crystal & symmetry & system & observed & functional & remark & result \\
\hline
niobium (Nb) & Im$\bar{3}$m, cubic & (111) facet, 4.7-Å-thick slab & - & LDA & - & average nearest-neighbour interatomic distance 2.552 angstrom; distance between the top and bottom atomic planes of the slab 3.281 angstrom; minimum interatomic distance 2.494 angstrom \\
AgCo (11$\bar{2}$0) & P$\bar{6}$m2, hexagonal & 9.5-Å-thick slab & - & PBE & - & average nearest-neighbour interatomic distance 2.491 angstrom; distance between the top and bottom atomic planes of the slab 8.694 angstrom; minimum interatomic distance 2.241 angstrom \\
Cu3Pt & Pm-3m & Au substituting for Cu, 1 in 24 & - & PBE & - & ΔE$_{sub}$ 0.3 eV \\
orthorhombic CoMnSi (010) & Pnma, orthorhombic & 7.2-Å-thick slab & - & PBEsol & - & magnetic moment 1.2 μB/atom \\
NiAs-type MoN & P63/mmc & (10-10) surface, 10.0 Å film & MoN (phase not stated): work function 5.33 eV (capacitor top electrode material) & PBEsol & - & E$_{vac}$ − E$_{F}$ 4.2 eV \\
yttrium fluoride (YF$_{3}$) & Pm$\bar{3}$m, cubic & - & - & PBE & - & highest Γ-point phonon frequency of the simulation cell 561.0 cm^-1 \\
WSSe & P-3m1 & sheet, 1 layer & - & LDA & doubtful & ionization potential 5.7 eV \\
FeNi$_{2}$Pt$_{3}$ & P4/mmm, tetragonal & - & - & PBEsol & - & density of states within about 0.4 eV of the Fermi energy 1.246 states/eV per atom; spin polarisation of the electronic states near the Fermi level -32.82 %; maximum site-projected spin moment 2.860 Bohr magnetons \\